Experiment gives BiMnO3 (C2/c) a saturation moment per atom of 0.72 μB (monoclinic perovskite). According to HSE06, monoclinic perovskite bismuth manganite [C2/c] has a magnetic moment per atom of 0.80 μB/atom.

Experiment gives WC (P-6m2) a density of 15.7 g/cm³ (pore-free) and a cohesive energy of 376 kcal/mol. According to r2SCAN, hexagonal tungsten carbide [P-6m2] (no spin) has a ρ$_{calc}$ of 15.61 g/cm³, a cohesive energy (E$_{coh}$) of 7.97 eV/atom and a density of states at the Fermi energy of 0.136 per eV per atom.

At the r2SCAN level, (H$_{3}$O)CoBr$_{3}$ [R3c] shows an atomic volume of 16.6 Å³ per atom.

At the r2SCAN+rVV10 level, K2Ta3Cl9 [C2/m] (gap: HSE06, wavelength: 589, thickness: 500) shows a theoretical Kane parameter E$_{p}$ for the transition across the lowest direct bandgap of 0.00 eV.

At the PBE level, Ag$_{2}$ZnSiO$_{4}$ [Pc] shows a formation energy per atom of -1.40 eV/atom.

According to PBE, LaSn2 [I41/amd] has a ρ$_{calc}$ of 7.07 g/cm³, an E$_{compound}$ − E$_{competing}$ phases of 13 meV/atom, a cohesive energy (E$_{coh}$) of 4.19 eV/atom and a density of states at the Fermi energy of 0.60 per eV per atom.

At the r2SCAN+U+rVV10 level, InCrF$_{3}$ [P3$_{1}$21] shows a ρ$_{calc}$ of 4.95 g/cm³.

According to r2SCAN, Li$_{2}$BaGeS$_{4}$ [I-42m] has a magnetic moment per atom of 0.00 μB/atom.

At the HSE06 level, NaAuSe$_{2}$ [C2/m] shows a theoretical E$_{gap}$ of 0.00 eV.

According to PBE, InHfTaO6 [P-1] has an atomic volume of 12.6 Å³ per atom.

According to r2SCAN, KCrPO$_{4}$ [Pmn2$_{1}$] has a formation energy per atom of -2.29 eV/atom.

According to r2SCAN+U, NaVWCl$_{6}$ [P312] has a magnetic moment per atom of 0.00 μB/atom.

At the r2SCAN+rVV10 level, YbBrF [P4/nmm] shows a theoretical E$_{gap}$ of 0.95 eV.

According to HSE06, AgZn$_{2}$InTe$_{4}$ [I-42m] has a theoretical E$_{gap}$ of 1.47 eV.

According to r2SCAN, NiCu$_{2}$ [Immm] has a magnetic moment per atom of 0.00 μB/atom.

At the PBE level, ordered Sr$_{0.5}$Ca$_{0.5}$Pt [Cmcm] shows an atomic volume of 25.1 Å³ per atom.

At the G0W0 from r2SCAN level, BeSiO3 [Ibam] shows a theoretical difference between the direct and fundamental G0W0 band gaps without excitonic effects of 0.19 eV.

At the r2SCAN level, Y$_{2}$Pt$_{2}$In [P4/mbm] shows a magnetic moment per atom of 0.00 μB/atom.

At the r2SCAN+rVV10 level, Cr$_{3}$GeN [P-42$_{1}$m] shows a magnetic moment per atom of 0.00 μB/atom.

At the r2SCAN+rVV10 level, FeZnGe [P4/nmm] shows a magnetic moment per atom of 0.78 μB/atom.

According to r2SCAN, LiCo$_{2}$As$_{2}$ [I4/mmm] has a magnetic moment per atom of 0.00 μB/atom.

At the r2SCAN level, BaCuGa$_{3}$N$_{4}$ [Cm] shows an optical dielectric constant calculated with r2SCAN of 7.48.

At the r2SCAN+U level, CaFeF$_{6}$ [P-1] shows a ρ$_{calc}$ of 3.16 g/cm³ and an E$_{compound}$ − E$_{competing}$ phases of 15 meV/atom.

At the r2SCAN+rVV10 level, NaCl-type lanthanum phosphide shows a theoretical E$_{gap}$ of 0.00 eV.